Calculated properties

Calculations on the transition state of the gas-phase protolysis TiHCpCl2 + H2 → TiH2CpCl + HCl (on the singlet potential energy surface) with ωB97X-D3(BJ) yield a length of the breaking Ti–Cl bond of 3.49 Å, a Mayer bond order of the breaking Ti–Cl bond of 0.11, a r_H–H (bond being broken) of 1.63 Å, a Mayer bond order of the scissile H–H bond of 0.08, an incipient Ti–H bond distance of 1.72 Å and a Mayer bond order of the forming Ti-H bond of 0.85.
Calculations on the transition state of the gas-phase silylation Ti(CH3)Cl3 + SiH2Cl2 → Ti(SiHCl2)(CH3)Cl2 + HCl (singlet path) with ωB97X-D3(BJ) yield a length of the breaking Ti–Cl bond of 2.47 Å, a Mayer bond order of the breaking Ti–Cl bond of 0.60, a length of the breaking H–Si bond of 2.02 Å, a Mayer bond order of the breaking H–Si bond of 0.13, an incipient Ti–Si bond distance of 2.60 Å and a Mayer bond order of the forming Ti-Si bond of 0.75.